Zn2TiON2 (space group No. 186), neutral nitrogen vacancy, N-rich | r²SCAN | formation energy: 3.50 eV
ErFe2Si2 (space group No. 139) | r²SCAN | density: 7.28 g/cm³ | energy above competing phases: -49 meV/atom | states at Fermi level: 0.28 per eV per atom
Sr2NiGe3 (space group P6/mmm) | r²SCAN | formation energy: -0.62 eV/atom
Sr3Pt2 (space group No. 148), (0001) surface plane | r²SCAN+rVV10 | surface energy: 0.77 J/m2
BiIr2O6 (space group No. 162) | HSE | calculated band gap: 0.74 eV
Y3SbTe2 (space group No. 164) | r²SCAN+rVV10 | net magnetic moment: 0.00 μB/atom
Na3VO4 (space group I-42m) | r²SCAN | formation energy: -2.34 eV/atom; vs measured: Na3VO4 (phase not stated): formation enthalpy = -1768 kJ/mol (298 K)
4H-SiC (space group No. 186), substitutional nickel on the silicon site | the study of a defect (r²SCAN, against HSE06's band edges) | defect's formation energy in mid-gap, under the growth that favours it: 4.02 eV | defect's formation energy in mid-gap on its cheapest site, under the growth that favours it: 4.02 eV
CsPd5As3 (space group No. 63), (001) surface plane, slab: large | r²SCAN | adsorption energy of H by r2SCAN: -0.23 eV | adsorption energy of O by r2SCAN: 0.64 eV | adsorption energy of H less that of O by r2SCAN: -0.87 eV
Cu2GaAlSe4 (space group I-4) | TASK | calculated excess of the least direct gap over the band gap in TASK: 0.00 eV
Ra4ZrRu3O12 (space group No. 166) | r²SCAN | density: 8.45 g/cm³ | energy above competing phases: -10 meV/atom | cohesive energy: 5.61 eV/atom
Li2HfWO6 (space group R3) | r²SCAN | density: 7.39 g/cm³ | energy above competing phases: 41 meV/atom | cohesive energy: 6.25 eV/atom
InSb7(PO4)8 (space group No. 8) | an optimally tuned hybrid with spin-orbit coupling | calculated band gap: 5.17 eV
KP (space group No. 19) | r²SCAN | Fröhlich coupling α of the electrons: 1.96 | binding of the electrons' large polaron: 37.6 meV | mass of the electrons' large polaron: 0.957 mₑ | Fröhlich coupling α of the holes: 2.77 | binding of the holes' large polaron: 54.2 meV | mass of the holes' large polaron: 2.343 mₑ
Zr5In3 (space group No. 193) | r²SCAN | largest atomic moment: 0.31 μB | magnetisation: 0.00 T | size of the spin polarisation at Fermi level: 0.00 % | lead of parallel spins over the best other order: -13 meV per magnetic atom
RbFe2P2 (space group No. 139) | r²SCAN | largest atomic moment: 2.63 μB | magnetisation: 0.00 T | lead of parallel spins over the best other order: -274 meV per magnetic atom
Li2TeO3 (space group No. 15), scheme: MBD-FI, parts: layers | HSE06 without dispersion (on r²SCAN+D4's structures) | exfoliation energy in HSE06 without a dispersion term: -1.6 meV/Å²
HgIn2Se2 (space group No. 166) | vdW-DF3-opt2 | density: 6.24 g/cm³
Mo2Ge2C (space group No. 194) | r²SCAN | formation energy: -0.01 eV/atom
MnFeSi2 (space group No. 4), double counting: fixed, kelvin: 600 | r²SCAN+DMFT at 600 K with a fixed double counting, paramagnetic | paramagnet's gap by DMFT: 0.0 eV
CeNi4Zn (space group No. 187) | r²SCAN | bulk modulus: 143 GPa
Mn2Fe5Al (space group No. 166), (01-15) surface plane | r²SCAN | surface energy: 2.09 J/m2
ThRuSi3 (space group No. 107), (100) surface plane | r²SCAN | surface energy: 1.52 J/m2
GaGe2Sb (space group No. 122) | r²SCAN+rVV10 | volume: 25.7 Å³/atom